## N-incorporated SiO2 on the polar surfaces of 4H-SiC, C atom (bonded to 4 Si at 1.82 to 2.01 Å; 1.8 Å from the defect's centre; 1.2 Å into the 4H-SiC from the interface at the Si face (0001) of 4H-SiC) at a Si dangling bond (backed by three C) (charge +1; 1.1 Å into the 4H-SiC from the interface at the Si face (0001) of 4H-SiC) in a stack
hybrid DFT (HSE06) results
remark: one small model of the interface
IAO partial charge on C in the ground state: -1.05 e

## tantalum(IV) carbide (TaC) (Fm-3m, no. 225), Si randomly substituted for Ta, concentration 12% on the tantalum sublattice, 5.8 per 100 sites overall, frozen ions, orientationally averaged
LDA + Kubo-Greenwood on PBEsol geometries results
remark: not checked against measurements
ρ_res: 54.0 μΩ-cm
residual resistivity per unit defect concentration: 9.4 μΩ cm per % of sites

## tetragonal strontium titanium trioxide, Sr monovacancy (V_{Sr}), charge -1, spin 1/2, about C1 symmetry, nucleus: Ti with 6 O at 1.85 to 2.08 Å, 2.08 Å from the atom with the most spin, mean of 2 alike
hybrid DFT (HSE06) results
remark: this charge is never the stable one; some of the distortion may be the host's own
spin-up minus spin-down p occupation in the atom's PAW sphere: -0.003 electrons
d contribution to the site's PAW-sphere spin magnetisation: -0.022 electrons

## Mo on S's site in free-standing monolayer MoS2 (2H) under 2% biaxial tension
rev-vdW-DF2 results
remark: such values missed their lab check
(+/0) level relative to the valence band maximum: 0.23 eV
(+/0) level's depth below the conduction band minimum: 1.08 eV
CTL (+1/0) w.r.t. vacuum: -5.83 eV
(0/−) level relative to the valence band maximum: 1.29 eV
(0/−) level's depth below the conduction band minimum: 0.02 eV
CTL (0/-1) w.r.t. vacuum: -4.77 eV